First-principles data

| crystal | case | theory | remark | result |
|---|---|---|---|---|
| the gas-phase dissociation SiCl2 → SiCl + Cl | - | PBE0-D3(BJ)//ωB97X-D3(BJ) | not checked against measurements | bond cleavage energy at 0 K 4.40 eV |
| amorphous InGaZnO4 of low density (4.75 g/cm³) | Zn atom (bonded to 4 O at 1.93 to 2.02 Å), defect-free, quenched sample 3 | HSE06 on r2SCAN geometries | such values missed their lab check; a learned potential made the glass | ⁶⁷Zn quadrupolar coupling constant C_Q -16.8 MHz |
| a shorted capacitor of polar (Pca21) HfO2 (001) between N-ended TaN(111) electrodes | 8 cation planes thick, rock-salt TaN strained to fit the film, abrupt single-domain model, polarization counted from cubic fluorite, planes counted from the interface that the polarization points away from | r2SCAN+rVV10 | not checked against measurements; an electrode reconstructed | mean QTAIM charge of the cations in cation plane 7 2.65 e; mean QTAIM charge of the cations in cation plane 8 2.55 e |
| *SiI2CH3 → *CH3 + *SiI2 on the Si-terminated (112) facet of tetragonal-phase MoSi2 | - | harmonic transition-state theory on optB88-vdW//rev-vdW-DF2 | the same calculation in rev-vdW-DF2 missed its lab check on barriers; a pose with a barely broken bond is lower; only an estimate, as no saddle converged | 300 °C reverse rate constant per site at unit coverages, log10(k/s⁻¹) 1.4 |
| F-covered amorphous HfO2 (6.7 F atoms/nm²) | top Hf atom (originally bonded to 5 F and 1 O) carrying 3 hfac (the surface has 3 F fewer), surface area of 1.19 nm² per cell | r2SCAN+rVV10 | a state may be metastable; crowded by its periodic images; one patch of a glass that a learned potential made; the surface is metastable, as it has a lower form | Bader atomic charge of Hf 2.83 e; total ligand charge by Bader partitioning -2.32 e; outward movement of the Hf atom 0.39 Å; minimum bond length of the Hf atom to the surface 1.94 Å; residual coordination number of the Hf atom to the surface 4 |
| (001)-oriented silicon with a chemisorbed hydrogen adlayer (2×1 reconstruction) | reaction SiH3CH3(g) + H* → SiH2CH3* + H2(g) (exchange with a surface group; the two bonds swap partners) at a surface Si atom, in-plane supercell area of 2.36 nm² | HSE06-D3(BJ)//r2SCAN+rVV10 | its k-points omit Γ, so the gap may be too wide | slab LUMO energy relative to vacuum after the reaction step (any gaseous product removed) -3.15 eV |
| 3-atom Cu cluster on θ-TaN(0001) terminated by one monolayer of NH in the next N positions | lowest-energy 3D or upright configuration | PBEsol | an idealized termination | r_min(Cu-Cu) within the cluster 2.29 Å; closest contact with a surface N atom 1.94 Å; qB(cluster) 0.49 e; cluster-projected net spin moment, Hirshfeld scheme 0.0 μ_B; adhesion energy relative to the free cluster frozen in its supported geometry (positive = bound) 3.00 eV |
| single Sb atom on freestanding 1H-WSe2 monolayer with an Se divacancy formed by removing the top and bottom Se atoms of one column | adatom at its adsorption site, supercell with 79 sheet atoms | HSE06+rVV10 on r2SCAN+rVV10 geometries | - | E_HOMO vs. vacuum level on the side with the atom -5.43 eV; LUMO energy relative to the vacuum level on the atom's side -4.87 eV |